## Cd₃Zn₂S₃Se₂ (R3m)
PET-OMAD-S (machine-learned potential) results
elastic constant C44: 17.29 GPa
Poisson's ratio (Hill average): 0.348
longitudinal speed of sound in a polycrystal: 4.178 km/s
transverse speed of sound in a polycrystal: 2.019 km/s
elastic Debye temperature: 235.0 K

## Zn2SnGeO6 (R3)
SevenNet-l3i5 (machine-learned potential) results
elastic constant C44: 15.81 GPa
Poisson's ratio (Hill average): 0.386

## Ge₂Sb₂Se₅ (P-3m1)
DFT-LDA results
elastic constant C44: 42.15 GPa
Poisson's ratio (Hill average): 0.220

## CdSnP2 (R3m)
MACE-MPA-0 (machine-learned potential) results
elastic constant C44: 13.33 GPa

## Ti₄AlSi₃ (I4/mmm)
MACE-MPA-0 (machine-learned potential) results
elastic constant C44: 95.03 GPa
Poisson's ratio (Hill average): 0.334

## In₃P₂Sb (I-4m2)
DFT (PBEsol) results
elastic constant C44: 33.50 GPa
Poisson's ratio (Hill average): 0.300
longitudinal speed of sound in a polycrystal: 4.201 km/s
transverse speed of sound in a polycrystal: 2.245 km/s
elastic Debye temperature: 245.2 K

## Al₂NP (P3m1)
BLYP results
remark: doubtful
elastic constant C44: 56.54 GPa
Poisson's ratio (Hill average): 0.247
Vickers hardness (empirical estimate): 8.958 GPa
longitudinal speed of sound in a polycrystal: 8.305 km/s
transverse speed of sound in a polycrystal: 4.815 km/s
elastic Debye temperature: 630.7 K

## BiSbSeTe2 (R3m)
PET-MAD-S 1.6+D3(BJ) (machine-learned potential) results
elastic constant C44: 21.67 GPa
Poisson's ratio (Hill average): 0.251

## TiAlN₂ (P3m1)
PET-OMat-S (machine-learned potential) results
elastic constant C44: 77.45 GPa
Poisson's ratio (Hill average): 0.282
longitudinal speed of sound in a polycrystal: 9.306 km/s
transverse speed of sound in a polycrystal: 5.131 km/s
elastic Debye temperature: 753.5 K

## Ba3SnO5 (I4/mcm)
MACE-MPA-0+D3(BJ) (machine-learned potential) results
elastic constant C44: 37.75 GPa
highest zone-centre vibration of the computed cell: 687.2 cm⁻¹

## rhombohedral perovskite lanthanum gallate
DFT (PBE) results
elastic constant C44: 64.86 GPa
Poisson's ratio (Hill average): 0.297
longitudinal speed of sound in a polycrystal: 6.112 km/s
transverse speed of sound in a polycrystal: 3.282 km/s
elastic Debye temperature: 474.1 K

## GaAlO₃ (R32)
DFT (PBEsol) results
elastic constant C44: 105.8 GPa
Poisson's ratio (Hill average): 0.280
longitudinal speed of sound in a polycrystal: 8.621 km/s
transverse speed of sound in a polycrystal: 4.767 km/s
elastic Debye temperature: 756.5 K

## Mg₂CdZnO₄ (P3m1)
SevenNet-l3i5 (machine-learned potential) results
elastic constant C44: 32.34 GPa

## YCuOTe (P3m1)
MACE-MPA-0 (machine-learned potential) results
elastic constant C44: 8.88 GPa
Poisson's ratio (Hill average): 0.367
longitudinal speed of sound in a polycrystal: 3.855 km/s
transverse speed of sound in a polycrystal: 1.765 km/s
elastic Debye temperature: 213.2 K

## InScO3 (R3c)
DFT (PBEsol) results
elastic constant C44: 71.23 GPa
Poisson's ratio (Hill average): 0.322
longitudinal speed of sound in a polycrystal: 6.890 km/s
transverse speed of sound in a polycrystal: 3.527 km/s
elastic Debye temperature: 511.8 K

## Li₂Ag (R3m)
MACE-MPA-0 (machine-learned potential) results
elastic constant C44: 7.05 GPa
Poisson's ratio (Hill average): 0.367
longitudinal speed of sound in a polycrystal: 3.332 km/s
transverse speed of sound in a polycrystal: 1.528 km/s
elastic Debye temperature: 196.3 K